Simulation summary

Within LDA, Hf2CoRh (P4/mmm) is found to have a density of states within about 0.2 eV of the Fermi energy of 0.930 states/eV per atom and a Fermi-surface average of vF of 4.107 10⁵ m/s.
Within PBEsol, TaCo2Al5 (I4/mmm) is found to have a density of states within about 0.2 eV of the Fermi energy of 0.214 states/eV per atom, a shear modulus (VRH average) of 109.0 GPa, a polycrystalline Young's modulus (Hill) of 265.5 GPa, a single-crystal elastic constant C11 of 296.4 GPa, a single-crystal elastic constant C12 of 85.22 GPa and a single-crystal elastic constant C13 of 98.81 GPa.
Within PBEsol, Ga3Co4Ge (R-3m) is found to have a density of states within about 0.2 eV of the Fermi energy of 0.514 states/eV per atom, a near-EF spin polarization of 44.16 %, a shear modulus (VRH average) of 72.51 GPa, a polycrystalline Young's modulus (Hill) of 193.5 GPa, a single-crystal elastic constant C11 of 310.6 GPa and a single-crystal elastic constant C12 of 149.2 GPa.
Within WC, V5Ta4 (P-3m1) (constrained to the Ta4Nb5 lattice) is found to have a density of states within about 0.2 eV of the Fermi energy of 1.996 states/eV per atom and a maximum site-projected spin moment of 0.001 μB.
Fe4CoSb4 (I4/m) was studied in LDA, where its density of states within about 0.2 eV of the Fermi energy equals 0.948 states/eV per atom, its near-EF spin polarization equals -40.37 % and its maximum site-projected spin moment equals 2.246 μB.
Within PBEsol+SOC, FeMn (P4/nmm) is found to have a density of states within about 0.2 eV of the Fermi energy of 1.319 states/eV per atom, a maximum site-projected spin moment of 2.128 μB and a maximum on-site orbital magnetic moment (absolute value) of 0.044 μB.
Within mBEEF, Zn2Ni3Pt3 (Pmmm) is found to have a density of states within about 0.2 eV of the Fermi energy of 0.537 states/eV per atom, a near-EF spin polarization of -44.07 % and a maximum site-projected spin moment of 0.829 μB.
Within PBEsol, CrMnTiO6 (P312) (+3.6% [0001]/[1-100] shear strain) (remark: not the ground state) is found to have a density of states within about 0.2 eV of the Fermi energy of 0.422 states/eV per atom, a near-EF spin polarization of 99.88 %, a maximum site-projected spin moment of 2.633 μB, an elastic strain energy of 5.631 meV per atom and a shear stress σs of 5.239 GPa.
Within PBEsol, B2 RuSc is found to have a density of states within about 0.2 eV of the Fermi energy of 0.959 states/eV per atom, a Fermi-surface average of vF of 5.120 10⁵ m/s, a shear modulus (VRH average) of 57.40 GPa, a polycrystalline Young's modulus (Hill) of 153.5 GPa, a single-crystal elastic constant C11 of 257.0 GPa and a single-crystal elastic constant C12 of 106.7 GPa. Measurements on RuSc (Pm-3m) find a Young's modulus of 155 GPa (B2).
SrCrFeP2 (I-4m2) was studied in MS-PBEl, where its density of states within about 0.2 eV of the Fermi energy equals 0.474 states/eV per atom, its near-EF spin polarization equals -8.57 % and its maximum site-projected spin moment equals 2.217 μB.
Within r2SCAN, Mn3CrHf2 (R-3m) ((10-10) plane strained biaxially by +1.2%) (remark: doubtful) is found to have a density of states within about 0.2 eV of the Fermi energy of 0.517 states/eV per atom, a near-EF spin polarization of 34.42 % and a maximum site-projected spin moment of 2.240 μB.
Sn2MoS2Se4 (P3m1) (at p = 6 GPa) was studied in HSE06, where its density of states within about 0.2 eV of the Fermi energy equals 0.079 states/eV per atom.
C40 TiSi2 ((10-10) plane strained biaxially by +1%) was studied in PBEsol, where its density of states within about 0.2 eV of the Fermi energy equals 0.405 states/eV per atom, its elastic strain energy equals 3.202 meV per atom and its average in-plane stress (tensile positive) equals 3.910 GPa.
Within HSEsol, ZrCo2Si2 (I4/mmm) ((100) plane strained biaxially by +3%) is found to have a density of states within about 0.2 eV of the Fermi energy of 0.301 states/eV per atom.
Within PBEsol, Al3Cu2Pt3Ir (Pmm2) is found to have a density of states within about 0.2 eV of the Fermi energy of 0.443 states/eV per atom.
Within r2SCAN, RuCr2 (Fd-3m) (at p = 3 GPa) is found to have a density of states within about 0.2 eV of the Fermi energy of 0.739 states/eV per atom.
Au7Ge (Fm-3m) was studied in LDA (remark: doubtful), where its density of states within about 0.2 eV of the Fermi energy equals 0.326 states/eV per atom.
Within HSE06, Ag (Fm-3m) ((111) plane strained biaxially by -0.75%) is found to have a density of states within about 0.2 eV of the Fermi energy of 0.237 states/eV per atom and a Fermi-surface average of vF of 16.11 10⁵ m/s.
Al2Co3Zr (P4/mmm) was studied in PBEsol, where its density of states within about 0.2 eV of the Fermi energy equals 0.612 states/eV per atom, its shear modulus (VRH average) equals 83.33 GPa, its polycrystalline Young's modulus (Hill) equals 216.4 GPa, its single-crystal elastic constant C11 equals 297.4 GPa, its single-crystal elastic constant C12 equals 93.39 GPa and its single-crystal elastic constant C13 equals 136.9 GPa.
Within r2SCAN, La2Pd3CuGa4 (P-4m2) (-2.4% uniaxial strain along [100], other dimensions held) (remark: doubtful) is found to have a density of states within about 0.2 eV of the Fermi energy of 0.584 states/eV per atom and an elastic strain energy of 5.768 meV per atom.
Within r2SCAN+rVV10, Sn2Te3 (R-3m) ((0001) plane strained biaxially by -1.5%) (remark: doubtful: it relaxed to a cell whose proportions differ from the given one's by over 8%) is found to have a density of states within about 0.2 eV of the Fermi energy of 0.192 states/eV per atom, an elastic strain energy of 4.109 meV per atom and an average in-plane stress (tensile positive) of -1.383 GPa.
Within WC, KReF6 (Fm-3m) (+3% uniaxial strain along [110], other dimensions held) (remark: doubtful: the average over energy may be far from the value at the Fermi level itself, and can even change the other way) is found to have a density of states within about 0.2 eV of the Fermi energy of 1.035 states/eV per atom.
Within PBEsol, ZnIrBa2O6 (Fm-3m) is found to have a density of states within about 0.2 eV of the Fermi energy of 0.395 states/eV per atom, a near-EF spin polarization of 34.38 %, a shear modulus (VRH average) of 61.75 GPa, a polycrystalline Young's modulus (Hill) of 161.8 GPa, a single-crystal elastic constant C11 of 201.9 GPa and a single-crystal elastic constant C12 of 111.8 GPa.
Within r2SCAN, Y2AuIr (Fm-3m) is found to have a density of states within about 0.2 eV of the Fermi energy of 0.493 states/eV per atom, a Fermi-surface average of vF of 7.092 10⁵ m/s, a shear modulus (VRH average) of 38.52 GPa, a polycrystalline Young's modulus (Hill) of 104.1 GPa, a single-crystal elastic constant C11 of 167.8 GPa and a single-crystal elastic constant C12 of 90.59 GPa.
Within r2SCAN, Zn4AuHf (P6/mmm) (uniaxial strain ∥ [0001]: -0.8%) is found to have a density of states within about 0.2 eV of the Fermi energy of 0.330 states/eV per atom, an elastic strain energy of 0.761 meV per atom and a uniaxial stress (+ tensile, − compressive) of -1.589 GPa.
Within vdW-DF-cx, FeNaP (P4/nmm) is found to have a density of states within about 0.2 eV of the Fermi energy of 0.430 states/eV per atom, a shear modulus (VRH average) of 41.71 GPa, a polycrystalline Young's modulus (Hill) of 100.8 GPa, a single-crystal elastic constant C11 of 147.9 GPa, a single-crystal elastic constant C12 of 45.28 GPa and a single-crystal elastic constant C13 of 31.60 GPa.
Within r2SCAN, PtSc6Te2 (P-62m) is found to have a density of states within about 0.2 eV of the Fermi energy of 1.125 states/eV per atom.
Within PBEsol, Ni4PtFeMn4 (P4mm) ((001) plane strained biaxially by +1.6%) is found to have a density of states within about 0.2 eV of the Fermi energy of 0.824 states/eV per atom, a near-EF spin polarization of -10.44 %, a maximum site-projected spin moment of 3.454 μB, an elastic strain energy of 2.003 meV per atom and an average in-plane stress (tensile positive) of 2.324 GPa.
Within LDA, RuLaLiCsO6 (F-43m) is found to have a density of states within about 0.2 eV of the Fermi energy of 0.509 states/eV per atom.
VNb8 (I4/mmm) was studied in optB88-vdW, where its density of states within about 0.2 eV of the Fermi energy equals 1.490 states/eV per atom.
Within r2SCAN, BaIrCu2 (R-3m) (on the lattice of BaNiCu2) is found to have a density of states within about 0.2 eV of the Fermi energy of 0.536 states/eV per atom, a Fermi-surface average of vF of 4.166 10⁵ m/s, a shear modulus (VRH average) of 27.58 GPa, a polycrystalline Young's modulus (Hill) of 75.56 GPa, a single-crystal elastic constant C11 of 224.8 GPa and a single-crystal elastic constant C12 of 112.8 GPa.
Bi2Ru (C2/m) was studied in AM05, where its density of states within about 0.2 eV of the Fermi energy equals 0.641 states/eV per atom.